In2SeS, isolated sheet by r2SCAN+D3(BJ) (remark: doubtful) → ionization potential 6.53 eV
BaCaTi2O6 in P4/mmm, -2% uniaxial strain along [001] by rigid-ion Morse (force field) → volume 12.0 Å³/atom
orthorhombic TaVWN3 in Amm2, orthorhombic, uniaxially strained by +2.4% along [001] by LDA → density of states within about 0.2 eV of the Fermi level 0.426 states/eV per atom
tetragonal MgV2F8 in I4/mmm, tetragonal by r²SCAN → magnetic moment 0.36 μB/atom